Simulation summary

According to LDA, Au substituting for Ag in La2AgCu3Al4 in P-4m2 (1 in 4) has a density of states within about 0.4 eV of the Fermi level of 0.664 states/eV per atom. At the r2SCAN level, the neutral point defect V_N (site 2 of 4) in CaP₂N₄ in Cc (supercell of 28 atoms) shows a net spin moment of the cell of 1 μB and a largest spin moment on one atom of 0.110 μB. According to HSE06, the (010) Hf₂ZrIn₃ surface in Cmmm (film thickness 6.6 Å) has a work function of 4.03 eV. According to HSE06, a neutral O interstitial in ScPd6Sb in P4/mmm (32-atom cell, from the pure elements) (remark: doubtful: it includes the strain energy of another functional's geometry) has a formation energy of 0.57 eV. At the r2SCAN level, the (110) surface of Co2Hf3Si4 in C2/m (3.6 Å film) shows a density of states within about 0.2 eV of the Fermi level of 0.750 states/eV per atom. According to r2SCAN+D3(BJ)-ATM, the (100) beta-LaS₂ surface (film thickness 8.0 Å) has an electron affinity of 4.14 eV. According to r2SCAN+D3(BJ)-ATM, Nb₄ZnSnC₂ in P-6m2 has a density of states within about 0.4 eV of the Fermi level of 0.478 states/eV per atom. At the r2SCAN level, Zr4N5 in C2/m shows a shortest distance between two atoms of 2.101 Å.